r²SCAN+rVV10 gives tetragonal (P4mm) KNbO3(001) sandwiched between short-circuited Ir(001) electrodes (16 cation planes, NbO2-terminated bottom and KO-terminated top, fcc Ir electrodes strained to the film, abrupt single-domain model, P up after spontaneous switching from P down, planes numbered from the bottom interface) (remark: not checked against measurements) a mean cation Bader charge in cation plane 7 of 2.85 e, a mean cation Bader charge in cation plane 8 of 0.83 e, a mean cation Bader charge in cation plane 9 of 2.85 e, a mean cation Bader charge in cation plane 10 of 0.83 e, a mean cation Bader charge in cation plane 11 of 2.85 e and a mean cation Bader charge in cation plane 12 of 0.83 e.
r²SCAN+rVV10 gives a shorted FeCAP made of (001)-oriented Pca21 HfO2 and (100)-oriented, oxygen-terminated IrO2 electrodes (8 cation planes thick, rutile IrO2 strained to fit the film, abrupt single-domain model, polarization counted from cubic fluorite, polarized from bottom to top, with one O moved from the film's outermost layer into the electrode at the bottom interface, one per 79 Å², neutral cell, planes counted from the interface that the polarization points away from) (remark: not checked against measurements; the electrode is strained by up to 5.1%; the film became distorted at an interface) a mean cation Bader charge in cation plane 7 of 2.65 e and a mean cation Bader charge in cation plane 8 of 2.62 e.
r²SCAN+rVV10 gives (0001)-oriented wurtzite AlN between shorted (110)-oriented tungsten electrodes (8 cation planes thick, bcc W strained to fit the film, abrupt single-domain model, polarized from bottom to top, with one N vacancy in the outermost layer at the bottom interface, one per 42 Å², neutral cell, planes counted from the interface that the polarization points away from) (remark: not checked against measurements) a mean cation Bader charge in cation plane 7 of 2.39 e and a mean cation Bader charge in cation plane 8 of 2.20 e.
r²SCAN+rVV10 gives a shorted capacitor of wurtzite Al0.67Sc0.33N (0001) between Ru(0001) electrodes (8 cation planes thick, ordered alloy with zigzag chains of the rarer cation, hcp Ru strained to fit the film, abrupt single-domain model, with 1/3 N removed for each outermost cation at its top interface, polarized toward the top interface, planes counted from the interface that the polarization points away from) (remark: not checked against measurements) a mean cation Bader charge in cation plane 7 of 2.15 e and a mean cation Bader charge in cation plane 8 of 1.73 e.
r²SCAN+rVV10 gives (0001)-oriented wurtzite-type Ga0.67Sc0.33N between W-terminated WN(0001) electrodes at zero bias (8 cation planes thick, ordered alloy with zigzag chains of the rarer cation, NiAs-type WN strained to fit the film, single domain, planes counted from the interface that the polarization points away from) (remark: not checked against measurements; an interface reacted) a mean cation Bader charge in cation plane 7 of 1.30 e and a mean cation Bader charge in cation plane 8 of 0.46 e.
r²SCAN+rVV10 gives a shorted capacitor of tetragonal (P4mm) PbZr0.5Ti0.5O3 (001) between Ni(001) electrodes (16 cation planes thick, ending in (Zr,Ti)O2 below and PbO above, ordered alloy, fcc Ni strained to fit the film, single domain, polarized toward the top interface, planes counted from the interface that the polarization points away from) (remark: not checked against measurements) a mean cation Bader charge in cation plane 7 of 2.46 e, a mean cation Bader charge in cation plane 8 of 1.40 e, a mean cation Bader charge in cation plane 9 of 2.46 e, a mean cation Bader charge in cation plane 10 of 1.40 e, a mean cation Bader charge in cation plane 11 of 2.46 e and a mean cation Bader charge in cation plane 12 of 1.40 e.
r²SCAN+rVV10 predicts that a hexagonal wurtzite Al0.67Sc0.33N(0001) slab between the Ti-terminated (111) surfaces of two TiN electrodes shorted together (8 cation planes thick, ordered alloy with zigzag chains of the rarer cation, rock-salt TiN strained to fit the film, abrupt single-domain model, with Nb in place of the metal of the electrode's first plane at its top interface, polarized away from the top interface, planes counted from the interface that the polarization points away from) (remark: not checked against measurements; the electrode is strained by up to 5.6%) has a mean cation Bader charge in cation plane 7 of 2.22 e and a mean cation Bader charge in cation plane 8 of 1.73 e.
r²SCAN+rVV10 predicts that (0001)-oriented wurtzite Al0.67Sc0.33N between shorted (111)-oriented platinum electrodes (8 cation planes thick, ordered alloy with zigzag chains of the rarer cation, fcc Pt strained to fit the film, single domain, with 1/3 F added for each outermost cation at its top interface, polarized toward the top interface, planes counted from the interface that the polarization points away from) (remark: not checked against measurements) has a mean cation Bader charge in cation plane 7 of 2.24 e and a mean cation Bader charge in cation plane 8 of 2.19 e.